triclinic strontium lead copper oxide Sr<sub>3</sub>PbCu<sub>2</sub>O<sub>6</sub> in P-1, 39% unlike-species pairs, P-1 ordering by SevenNet-l3i5 (machine-learned potential) => E − E(C2 ordering) 3.986 meV atom⁻¹
triclinic Ag<sub>2</sub>Ga<sub>2</sub>STe<sub>3</sub> in P1, 67% unlike-species pairs, P1 ordering by r2SCAN meta-GGA => E − E(C2 ordering) 0.003 meV atom⁻¹